Calculated properties

Ga$_{2}$O$_{3}$ (amorphous), Ga atom (bonded to 4 O; 3.55 Å from the defect) at interstitial H (charge -1; as a hydroxyl; nearest metals Ga at 2.5 Å, Ga at 2.5 Å, Ga at 2.6 Å, Ga at 2.7 Å and Ga at 2.7 Å)
functional: r2SCAN
remark: not checked against measurements; a learned potential made the glass; metals trap two of the electrons, and in HSE06 such forms are almost never as stable as charge +1; includes a lasting rearrangement of the glass; without the cell's charged background, about 0.2 eV higher per unit of positive charge; with the core hole its sign may differ
ΔE$_{B}$(Ga 1s, initial state) with respect to the pristine-film Ga average: 0.01 eV
initial-state ΔBE(Ga 1s) vs. the same atom without the defect: 0.06 eV

low-density amorphous structure of InGaZnO$_{4}$ at 5.24 grams per cubic centimetre, Ga atom (neighbours O at 1.84, 1.86 and 1.96 Å; H at 1.57 Å; nearest metal In at 2.76 Å; 1.57 Å from the defect) at interstitial H (charge -1; as H on metal; nearest metals Ga at 1.6 Å, Ga at 2.5 Å, In at 2.7 Å, Ga at 3.2 Å and Ga at 3.8 Å)
functional: r2SCAN
remark: not checked against measurements; a learned potential made the glass; usually not the lowest form at this charge; without the cell's charged background, about 0.2 eV higher per unit of positive charge; with the core hole its sign may differ
ΔE$_{B}$(Ga 1s, initial state) with respect to the pristine-film Ga average: 0.09 eV
initial-state ΔBE(Ga 1s) vs. the same atom without the defect: -0.35 eV

In-Ga-Zn oxide (amorphous, 1:2:1 metal atomic ratio), Ga atom (bonded to 5 O; 3.45 Å from the defect) at interstitial H (charge +1; as a hydroxyl; nearest metals In at 2.5 Å, Ga at 2.5 Å, In at 2.6 Å, Ga at 3.0 Å and Ga at 3.0 Å)
functional: r2SCAN
remark: not checked against measurements; a learned potential made the glass; includes a lasting rearrangement of the glass; without the cell's charged background, about 0.2 eV higher per unit of positive charge; with the core hole its sign may differ
ΔE$_{B}$(Ga 1s, initial state) with respect to the pristine-film Ga average: 0.08 eV
initial-state ΔBE(Ga 1s) vs. the same atom without the defect: 0.12 eV

amorphous In-Ga-O with In:Ga = 3:1, Ga atom (neighbours O at 1.87, 1.89 and 1.89 Å; H at 1.53 Å; nearest metal In at 3.00 Å; 1.53 Å from the defect) at interstitial H (charge -1; as H on metal; nearest metals Ga at 1.5 Å, In at 2.3 Å, In at 2.5 Å, In at 3.3 Å and Ga at 3.4 Å)
functional: r2SCAN
remark: not checked against measurements; a learned potential made the glass; usually not the lowest form at this charge; includes a lasting rearrangement of the glass; without the cell's charged background, about 0.2 eV higher per unit of positive charge; with the core hole its sign may differ
ΔE$_{B}$(Ga 1s, initial state) with respect to the pristine-film Ga average: -0.15 eV
initial-state ΔBE(Ga 1s) vs. the same atom without the defect: 0.06 eV

In-Ga-Zn oxide (amorphous, 1:3:2 metal atomic ratio), Ga atom (bonded to 4 O; 2.51 Å from the defect) at interstitial H (charge -1; as a hydroxyl; nearest metals Ga at 2.5 Å, Zn at 2.5 Å, Ga at 2.6 Å, In at 3.0 Å and Zn at 3.4 Å)
functional: r2SCAN
remark: not checked against measurements; a learned potential made the glass; metals trap two of the electrons, and in HSE06 such forms are almost never as stable as charge +1; without the cell's charged background, about 0.2 eV higher per unit of positive charge; with the core hole its sign may differ
ΔE$_{B}$(Ga 1s, initial state) with respect to the pristine-film Ga average: 0.45 eV
initial-state ΔBE(Ga 1s) vs. the same atom without the defect: -0.01 eV

amorphous In-Ga-Zn oxide (In:Ga:Zn = 4:1:1), Ga atom (bonded to 5 O; 3.59 Å from the defect) at interstitial H (charge +1; as a hydroxyl; nearest metals In at 2.3 Å, In at 2.6 Å, Zn at 2.6 Å, In at 2.6 Å and In at 2.8 Å)
functional: r2SCAN
remark: not checked against measurements; a learned potential made the glass; without the cell's charged background, about 0.2 eV higher per unit of positive charge; with the core hole its sign may differ
ΔE$_{B}$(Ga 1s, initial state) with respect to the pristine-film Ga average: -0.19 eV
initial-state ΔBE(Ga 1s) vs. the same atom without the defect: 0.03 eV

In-Ga-Zn oxide (amorphous, 2:3:1 metal atomic ratio), Ga atom (bonded to 5 O; 2.40 Å from the defect) at an O vacancy holding two H (charge +2; as one H on metal and a hydroxyl; the missing O was bonded to 1 In and 2 Ga; nearest metals Ga at 2.0 Å, In at 2.0 Å, Ga at 2.5 Å, Zn at 3.5 Å and Ga at 3.5 Å)
functional: r2SCAN
remark: not checked against measurements; a learned potential made the glass; without the cell's charged background, about 0.2 eV higher per unit of positive charge; with the core hole its sign may differ
ΔE$_{B}$(Ga 1s, initial state) with respect to the pristine-film Ga average: 0.14 eV
initial-state ΔBE(Ga 1s) vs. the same atom without the defect: 0.20 eV

amorphous Ga-Zn oxide (Ga:Zn = 5:1), Ga atom (bonded to 4 O; 3.62 Å from the defect) at interstitial H (charge -1; as a hydroxyl; nearest metals Zn at 2.4 Å, Ga at 2.4 Å, Ga at 2.9 Å, Ga at 3.1 Å and Ga at 3.6 Å)
functional: r2SCAN
remark: not checked against measurements; a learned potential made the glass; metals trap two of the electrons, and in HSE06 such forms are almost never as stable as charge +1; includes a lasting rearrangement of the glass; without the cell's charged background, about 0.2 eV higher per unit of positive charge; with the core hole its sign may differ
ΔE$_{B}$(Ga 1s, initial state) with respect to the pristine-film Ga average: -0.20 eV
initial-state ΔBE(Ga 1s) vs. the same atom without the defect: -0.33 eV

In-Ga-Zn oxide (amorphous, 1:1:4 metal atomic ratio), Ga atom (bonded to 4 O; 3.88 Å from the defect) at interstitial H (charge -1; as H on metal; nearest metals Zn at 1.6 Å, Zn at 1.7 Å, Zn at 2.9 Å, Ga at 3.2 Å and In at 3.5 Å)
functional: r2SCAN
remark: not checked against measurements; a learned potential made the glass; usually not the lowest form at this charge; includes a lasting rearrangement of the glass; without the cell's charged background, about 0.2 eV higher per unit of positive charge; with the core hole its sign may differ
ΔE$_{B}$(Ga 1s, initial state) with respect to the pristine-film Ga average: -0.14 eV
initial-state ΔBE(Ga 1s) vs. the same atom without the defect: 0.09 eV

In-Ga-Zn oxide (amorphous, 2:1:1 metal atomic ratio), Ga atom (bonded to 4 O; 2.56 Å from the defect) at interstitial H (charge +1; as a hydroxyl; nearest metals In at 2.4 Å, In at 2.5 Å, Ga at 2.6 Å, In at 2.8 Å and In at 3.0 Å)
functional: r2SCAN
remark: not checked against measurements; a learned potential made the glass; without the cell's charged background, about 0.2 eV higher per unit of positive charge; with the core hole its sign may differ
ΔE$_{B}$(Ga 1s, initial state) with respect to the pristine-film Ga average: 0.29 eV
initial-state ΔBE(Ga 1s) vs. the same atom without the defect: 0.10 eV

In-Ga-Zn oxide (amorphous, 3:2:1 metal atomic ratio), Ga atom (bonded to 4 O; 3.37 Å from the defect) at an O vacancy (charge +2; the missing O was bonded to 2 In and 1 Ga; nearest metals In at 2.2 Å, Ga at 2.3 Å, In at 2.6 Å, In at 3.0 Å and Ga at 3.4 Å)
functional: r2SCAN
remark: not checked against measurements; a learned potential made the glass; without the cell's charged background, about 0.2 eV higher per unit of positive charge; with the core hole its sign may differ
ΔE$_{B}$(Ga 1s, initial state) with respect to the pristine-film Ga average: 0.12 eV
initial-state ΔBE(Ga 1s) vs. the same atom without the defect: -0.03 eV

In-Ga-Zn oxide (amorphous, 4:2:3 metal atomic ratio), Ga atom (bonded to 5 O; 3.45 Å from the defect) at an O vacancy holding two H (charge +2; as one H on metal and a hydroxyl; the missing O was bonded to 3 In; nearest metals In at 2.0 Å, In at 2.2 Å, In at 2.2 Å, Ga at 3.0 Å and Zn at 3.1 Å)
functional: r2SCAN
remark: not checked against measurements; a learned potential made the glass; without the cell's charged background, about 0.2 eV higher per unit of positive charge; with the core hole its sign may differ
ΔE$_{B}$(Ga 1s, initial state) with respect to the pristine-film Ga average: 0.24 eV
initial-state ΔBE(Ga 1s) vs. the same atom without the defect: 0.23 eV

amorphous Ga-Zn oxide (Ga:Zn = 1:2), Ga atom (bonded to 4 O; 3.62 Å from the defect) at an O vacancy holding one H (charge +1; as H on metal; the missing O was bonded to 2 Ga and 2 Zn; nearest metals Ga at 1.7 Å, Zn at 2.5 Å, Zn at 2.7 Å, Zn at 3.4 Å and Ga at 3.6 Å)
functional: r2SCAN
remark: not checked against measurements; a learned potential made the glass; includes a lasting rearrangement of the glass; without the cell's charged background, about 0.2 eV higher per unit of positive charge; with the core hole its sign may differ
ΔE$_{B}$(Ga 1s, initial state) with respect to the pristine-film Ga average: -0.29 eV
initial-state ΔBE(Ga 1s) vs. the same atom without the defect: -0.39 eV

amorphous In-Ga-O with In:Ga = 1:1, Ga atom (neighbours O at 1.85, 1.90, 1.95 and 2.02 Å; H at 1.68 Å; nearest metal In at 3.11 Å; 1.68 Å from the defect) at an O vacancy holding one H (charge +1; as H on metal; the missing O was bonded to 1 In and 3 Ga; nearest metals Ga at 1.8 Å, In at 2.0 Å, Ga at 2.5 Å, Ga at 2.7 Å and Ga at 3.0 Å)
functional: r2SCAN
remark: not checked against measurements; a learned potential made the glass; without the cell's charged background, about 0.2 eV higher per unit of positive charge; with the core hole its sign may differ
ΔE$_{B}$(Ga 1s, initial state) with respect to the pristine-film Ga average: 0.33 eV
initial-state ΔBE(Ga 1s) vs. the same atom without the defect: 0.35 eV

In-Ga-Zn oxide (amorphous, 1:1:2 metal atomic ratio), Ga atom (with a share of the trapped electrons; neighbours O at 1.86, 1.92 and 1.95 Å; nearest metal Zn at 2.41 Å; 3.28 Å from the defect) at interstitial H (charge -1; as a hydroxyl; nearest metals Zn at 2.3 Å, Zn at 2.3 Å, Ga at 2.5 Å, Ga at 2.8 Å and In at 3.0 Å)
functional: r2SCAN
remark: not checked against measurements; a learned potential made the glass; metals trap two of the electrons, and in HSE06 such forms are almost never as stable as charge +1; without the cell's charged background, about 0.2 eV higher per unit of positive charge; with the core hole its sign may differ
ΔE$_{B}$(Ga 1s, initial state) with respect to the pristine-film Ga average: 0.07 eV
initial-state ΔBE(Ga 1s) vs. the same atom without the defect: 0.21 eV

In-Ga-Zn oxide (amorphous, 1:4:1 metal atomic ratio), Ga atom (neighbours O at 1.90, 1.90 and 1.91 Å; H at 1.56 Å; nearest metal Ga at 2.92 Å; 1.56 Å from the defect) at an O vacancy holding one H (charge -1; as H on metal; the missing O was bonded to 1 In and 2 Ga; nearest metals Ga at 1.4 Å, In at 1.9 Å, Ga at 2.1 Å, In at 3.4 Å and Ga at 3.5 Å)
functional: r2SCAN
remark: not checked against measurements; a learned potential made the glass; metals trap two of the electrons, and in HSE06 such forms are almost never as stable as charge +1; without the cell's charged background, about 0.2 eV higher per unit of positive charge; with the core hole its sign may differ
ΔE$_{B}$(Ga 1s, initial state) with respect to the pristine-film Ga average: 0.06 eV
initial-state ΔBE(Ga 1s) vs. the same atom without the defect: -0.12 eV